First-principles data

Compound & Symmetry & Method & Result \\
\hline
Pb3STeSe & C2/m & HISS & computed band gap 0.97 eV \\
Ti3RhCo4Ir4 & P2/m & LDA & electronic DOS in a window of about ±0.4 eV centered on the Fermi energy 1.156 states/eV per atom; spin polarization P close to the Fermi level -8.34 %; maximum atom-resolved spin moment 0.304 μB \\